At the PET-OMat-S (machine-learned potential) level, trigonal lead silicide (Pb3Si) [P3m1, No. 156] (remark: doubtful: it relaxed to a cell whose proportions differ from the given one's by over 8%) shows a Voigt–Reuss–Hill shear modulus of 4.19 GPa, a Hill-averaged Young's modulus of 11.97 GPa, an elastic stiffness c11 of 31.97 GPa, an elastic stiffness c12 of 22.75 GPa, an elastic stiffness c13 of 30.71 GPa and an elastic stiffness c33 of 45.51 GPa.

According to SevenNet-0 (machine-learned potential), rhombohedral In3Ga2Sb2As3 [R3m, No. 160] has a Voigt–Reuss–Hill shear modulus of 16.46 GPa, a Hill-averaged Young's modulus of 43.63 GPa, an elastic stiffness c11 of 61.78 GPa, an elastic stiffness c12 of 29.71 GPa, an elastic stiffness c13 of 29.96 GPa and an elastic stiffness c33 of 73.11 GPa.

At the PET-OMat-S (machine-learned potential) level, hexagonal zirconium chromium boride (ZrCr3B2) [P6/mmm, No. 191] shows a Voigt–Reuss–Hill shear modulus of 90.13 GPa, a Hill-averaged Young's modulus of 239.3 GPa, an elastic stiffness c11 of 322.6 GPa, an elastic stiffness c12 of 164.6 GPa, an elastic stiffness c13 of 196.9 GPa and an elastic stiffness c33 of 326.1 GPa.

At the DFT-r2SCAN level, cubic K2ReBr6 [Fm-3m, No. 225] (remark: not the ground state) shows a Voigt–Reuss–Hill shear modulus of 7.89 GPa, a Hill-averaged Young's modulus of 20.21 GPa, an elastic stiffness c11 of 22.90 GPa, an elastic stiffness c12 of 11.67 GPa, an elastic stiffness c44 of 9.90 GPa and a largest atomic spin magnetic moment of 2.516 μ_B.

According to PET-OMAD-S (machine-learned potential), Mg3Cd3S5Se [P3m1] has a Voigt–Reuss–Hill shear modulus of 40.28 GPa, a Hill-averaged Young's modulus of 102.7 GPa, an elastic stiffness c11 of 128.7 GPa, an elastic stiffness c12 of 47.20 GPa, an elastic stiffness c13 of 51.09 GPa and an elastic stiffness c33 of 128.4 GPa.

According to PET-OMAD-S (machine-learned potential), trigonal Zn3SeTe2 [P3m1, No. 156] has a Voigt–Reuss–Hill shear modulus of 24.66 GPa, a Hill-averaged Young's modulus of 64.04 GPa, an elastic stiffness c11 of 91.84 GPa, an elastic stiffness c12 of 35.87 GPa, an elastic stiffness c13 of 30.79 GPa and an elastic stiffness c33 of 97.74 GPa.

According to PET-OMAD-S (machine-learned potential), hexagonal Ge3Sn3N8 [P-6, No. 174] has a Voigt–Reuss–Hill shear modulus of 50.82 GPa, a Hill-averaged Young's modulus of 126.1 GPa, an elastic stiffness c11 of 130.7 GPa, an elastic stiffness c12 of 56.24 GPa, an elastic stiffness c13 of 26.95 GPa and an elastic stiffness c33 of 265.9 GPa.

At the PET-OMat-S (machine-learned potential) level, trigonal barium lanthanum titanium oxide (Ba2LaTi3O9) [P-3m1, No. 164] shows a Voigt–Reuss–Hill shear modulus of 94.50 GPa, a Hill-averaged Young's modulus of 239.0 GPa, an elastic stiffness c11 of 300.1 GPa, an elastic stiffness c12 of 104.2 GPa, an elastic stiffness c13 of 102.7 GPa and an elastic stiffness c33 of 302.2 GPa.

According to Stillinger-Weber (force field), trigonal Cd5ZnS5Se [P3m1, No. 156] has a Voigt–Reuss–Hill shear modulus of 39.89 GPa, a Hill-averaged Young's modulus of 99.07 GPa, an elastic stiffness c11 of 119.7 GPa, an elastic stiffness c12 of 39.25 GPa, an elastic stiffness c13 of 33.57 GPa and an elastic stiffness c33 of 123.5 GPa.

According to MACE-MPA-0 (machine-learned potential), monoclinic copper cadmium zinc oxide (CuCd3Zn4O8) [Cm, No. 8] has a Voigt–Reuss–Hill shear modulus of 26.32 GPa, a Hill-averaged Young's modulus of 72.92 GPa, a νH of 0.385, a longitudinal acoustic velocity (polycrystalline average) of 4.880 km/s, a transverse wave speed cT in a polycrystalline solid of 2.109 km/s and a Debye characteristic temperature from elastic data of 295.3 K.

According to MACE-MPA-0 (machine-learned potential), PtCuAl2 [P2/m] has a Voigt–Reuss–Hill shear modulus of 53.96 GPa, a Hill-averaged Young's modulus of 144.5 GPa, a νH of 0.339, a longitudinal acoustic velocity (polycrystalline average) of 4.939 km/s, a transverse wave speed cT in a polycrystalline solid of 2.437 km/s and a Debye characteristic temperature from elastic data of 335.7 K.

At the PET-OMat-S (machine-learned potential) level, Cr3P [I-42m] shows a Voigt–Reuss–Hill shear modulus of 98.00 GPa, a Hill-averaged Young's modulus of 256.2 GPa, an elastic stiffness c11 of 319.1 GPa, an elastic stiffness c12 of 204.3 GPa, an elastic stiffness c13 of 144.3 GPa and an elastic stiffness c33 of 367.9 GPa.

According to PET-OMat-S (machine-learned potential), monoclinic cobalt platinum nickel silicide (CoPtNi6Si8) [Pm, No. 6] has a Voigt–Reuss–Hill shear modulus of 66.76 GPa and a Hill-averaged Young's modulus of 177.1 GPa.

According to PET-OMat-S (machine-learned potential), trigonal Ga2InB3N6 [P3m1, No. 156] has a Voigt–Reuss–Hill shear modulus of 59.09 GPa, a Hill-averaged Young's modulus of 162.2 GPa, an elastic stiffness c11 of 254.1 GPa, an elastic stiffness c12 of 220.5 GPa, an elastic stiffness c13 of 96.80 GPa and an elastic stiffness c33 of 604.4 GPa.

At the DFT-r2SCAN level, tetragonal ZrSiS [P4/nmm, No. 129] shows a Voigt–Reuss–Hill shear modulus of 94.43 GPa, a Hill-averaged Young's modulus of 229.2 GPa, an elastic stiffness c11 of 270.4 GPa, an elastic stiffness c12 of 71.46 GPa, an elastic stiffness c13 of 79.27 GPa and an elastic stiffness c33 of 205.6 GPa.

At the SevenNet-l3i5 (machine-learned potential) level, MnPtSb [F-43m] shows a Voigt–Reuss–Hill shear modulus of 21.21 GPa, a Hill-averaged Young's modulus of 59.72 GPa, an elastic stiffness c11 of 124.7 GPa, an elastic stiffness c12 of 99.55 GPa, an elastic stiffness c44 of 30.14 GPa and a νH of 0.408.

At the SevenNet-0 (machine-learned potential) level, orthorhombic RuIrGeSi [Pmn2_1, No. 31] shows a Voigt–Reuss–Hill shear modulus of 46.92 GPa, a Hill-averaged Young's modulus of 128.7 GPa, a νH of 0.372, a longitudinal acoustic velocity (polycrystalline average) of 4.544 km/s, a transverse wave speed cT in a polycrystalline solid of 2.052 km/s and a Debye characteristic temperature from elastic data of 281.4 K.

At the PBE+D3(BJ) level, 1T-HfSe2 [P-3m1] shows a Voigt–Reuss–Hill shear modulus of 27.06 GPa, a Hill-averaged Young's modulus of 65.16 GPa, an elastic stiffness c11 of 120.1 GPa, an elastic stiffness c12 of 23.51 GPa and an elastic stiffness c13 of 8.90 GPa.

According to MACE-MPA-0 (machine-learned potential), trigonal GaInAsBi [P3m1, No. 156] has a Voigt–Reuss–Hill shear modulus of 15.92 GPa, a Hill-averaged Young's modulus of 42.43 GPa, an elastic stiffness c11 of 63.87 GPa, an elastic stiffness c12 of 34.32 GPa, an elastic stiffness c13 of 27.72 GPa and an elastic stiffness c33 of 73.87 GPa.

At the PET-MAD-S 1.6 (machine-learned potential) level, trigonal Pb2SiGe3 [P3m1, No. 156] shows a Voigt–Reuss–Hill shear modulus of 24.07 GPa, a Hill-averaged Young's modulus of 62.47 GPa, an elastic stiffness c11 of 83.82 GPa, an elastic stiffness c12 of 34.49 GPa, an elastic stiffness c13 of 32.77 GPa and an elastic stiffness c33 of 95.90 GPa.

At the SevenNet-l3i5 (machine-learned potential) level, cubic sodium calcium yttrium selenide (Na3CaYSe4) [P-43m, No. 215] shows a Voigt–Reuss–Hill shear modulus of 11.34 GPa, a Hill-averaged Young's modulus of 30.40 GPa, an elastic stiffness c11 of 46.24 GPa, an elastic stiffness c12 of 24.34 GPa, an elastic stiffness c44 of 11.61 GPa and a νH of 0.340.

According to DFT-PBE, trigonal Cd2SeTe [P3m1, No. 156] has a Voigt–Reuss–Hill shear modulus of 13.54 GPa, a Hill-averaged Young's modulus of 36.42 GPa, an elastic stiffness c11 of 58.38 GPa, an elastic stiffness c12 of 32.14 GPa and an elastic stiffness c13 of 26.29 GPa.

At the MACE-MPA-0 (machine-learned potential) level, Mo3Ge2Si4 [Fmm2] shows a Voigt–Reuss–Hill shear modulus of 158.4 GPa, a Hill-averaged Young's modulus of 380.7 GPa, a νH of 0.202, a longitudinal acoustic velocity (polycrystalline average) of 7.715 km/s, a transverse wave speed cT in a polycrystalline solid of 4.716 km/s and a Debye characteristic temperature from elastic data of 641.3 K.

According to PET-MAD-S 1.6 (machine-learned potential), orthorhombic zirconium vanadium silicide (ZrVSi2) [Pmmm, No. 47] (constrained to the TiVSi2 lattice) has a Voigt–Reuss–Hill shear modulus of 85.70 GPa, a Hill-averaged Young's modulus of 224.1 GPa, a νH of 0.307, a longitudinal acoustic velocity (polycrystalline average) of 7.130 km/s, a transverse wave speed cT in a polycrystalline solid of 3.759 km/s and a Debye characteristic temperature from elastic data of 524.5 K.